| Formula | Space group | Functional | Remark | ΔE_mix vs. F-43m SiC and F-43m SiGe [meV per atom] |
|---|---|---|---|---|
| Si4Ge3C | P-43m | r²SCAN | doubtful: it includes the strain energy of another functional's geometry | 288.7 |